Sr2Pt2In3Sn (#8) was studied in r²SCAN, where its DOS at the Fermi level (SOC included) equals 0.39 per eV per atom.

Within r²SCAN, CaPt4Ga2Al (R-3m) is found to have a DOS at the Fermi level (SOC included) of 0.37 per eV per atom.

Within r²SCAN, SrRhPdSn2 (#129) is found to have a DOS at the Fermi level (SOC included) of 0.53 per eV per atom.

Within r²SCAN, PaFeSi (#63) is found to have a DOS at the Fermi level (SOC included) of 0.68 per eV per atom.

Within r²SCAN, SrPtP2 (#10) is found to have a DOS at the Fermi level (SOC included) of 0.08 per eV per atom.

HfFeRh4Zn2 (#123) was studied in r²SCAN, where its DOS at the Fermi level (SOC included) equals 0.17 per eV per atom and its cohesion energy calculated with SO coupling equals 4.98 eV atom⁻¹.

Within r²SCAN, UReB3 (#194) is found to have a DOS at the Fermi level (SOC included) of 0.75 per eV per atom.

YMgPtAu (#216) was studied in r²SCAN, where its DOS at the Fermi level (SOC included) equals 0.41 per eV per atom.

Within r²SCAN, IrPt3Si4 (Pm) is found to have a DOS at the Fermi level (SOC included) of 0.22 per eV per atom and a cohesion energy calculated with SO coupling of 5.77 eV atom⁻¹.

Within r²SCAN, Ti2FeNiIr2Al2 (#115) is found to have a DOS at the Fermi level (SOC included) of 0.42 per eV per atom and a cohesion energy calculated with SO coupling of 5.62 eV atom⁻¹.

Within r²SCAN, BaAuIn (#187) is found to have a DOS at the Fermi level (SOC included) of 0.61 per eV per atom.

Within r²SCAN, V4WMo4 (#139) is found to have a DOS at the Fermi level (SOC included) of 0.66 per eV per atom.

LaPt (#62) was studied in r²SCAN, where its DOS at the Fermi level (SOC included) equals 0.54 per eV per atom and its cohesion energy calculated with SO coupling equals 5.73 eV atom⁻¹.

Within r²SCAN, Sc2HfZn8 (#12) is found to have a DOS at the Fermi level (SOC included) of 0.43 per eV per atom and a cohesion energy calculated with SO coupling of 2.61 eV atom⁻¹.

Ca4Ag3Bi8 (P-4m2) was studied in r2SCAN+rVV10, where its DOS at the Fermi level (SOC included) equals 0.60 per eV per atom.

Within r²SCAN, Sc3Ni8Bi (#156) is found to have a DOS at the Fermi level (SOC included) of 0.68 per eV per atom.

CaPd2Au10 (#69) was studied in r²SCAN, where its DOS at the Fermi level (SOC included) equals 0.30 per eV per atom.

Hf3Rh2PdAl3 (#189) was studied in r²SCAN, where its DOS at the Fermi level (SOC included) equals 0.45 per eV per atom.

Within r²SCAN, Sc2AuS (#63) is found to have a DOS at the Fermi level (SOC included) of 0.52 per eV per atom.

Within r²SCAN, Sc4Rh2PdAu (R-3m) is found to have a DOS at the Fermi level (SOC included) of 0.56 per eV per atom.

SrPd2SbAs (#129) was studied in r²SCAN, where its DOS at the Fermi level (SOC included) equals 0.45 per eV per atom.

Mg2In3Bi4 (#12) was studied in r2SCAN+rVV10, where its DOS at the Fermi level (SOC included) equals 0.31 per eV per atom.

KNa6Au4 (#187) was studied in r²SCAN, where its DOS at the Fermi level (SOC included) equals 0.38 per eV per atom.

NpMnCoP2 (#119) was studied in r²SCAN, where its DOS at the Fermi level (SOC included) equals 0.52 per eV per atom.